DFT results

Compound & Symmetry & Method & Theoretical smallest direct gap [eV] \\
\hline
Ba$_3$HfTi$_2$O$_9$ & #123 & HSE06 hybrid DFT & 3.256 \\